First-principles data

BaSrTi2O6 (P4/mmm), +0.5% uniaxial strain along [001] by r²SCAN+D3(BJ) (remark: doubtful) → directional harmonic mean hole mass ⟨1/m$_h$*⟩⁻¹ 1.202 m_0